## orthorhombic Zn<sub>5</sub>SSe<sub>3</sub>Te (Imm2), (010) facet, 4.0 Å film
SevenNet-l3i5 (machine-learned potential) results
surface formation energy: 0.24 J m⁻²

## monoclinic Li<sub>8</sub>BC<sub>7</sub> (C2/m), far pair
DFT (PBE) results
remark: doubtful: it includes the strain energy of another functional's geometry
energy change ΔE on forming the pair from isolated defects: -0.012 eV

## hexagonal AgIn (P-6m2), (11-20) facet, 9.7 Å film
DFT (PBE) results
near-Fermi-level density of states (DOS, window half-width ≈ 0.2 eV): 0.377 states/eV per atom

## trigonal B<sub>3</sub>PAsSb (P3m1), (11-20) facet, 6.8 Å film
DFT (LDA) results
electron affinity: 5.06 eV